hcp-Ru (21-31) twin boundary (solute: Cl), areal solute density 1.07 atoms/nm² | DFT (r2SCAN) (remark: this method missed its lab check) | energy change on moving the solute from its most stable bulk Ru site to the most stable segregation site (negative if bound): -2.43 eV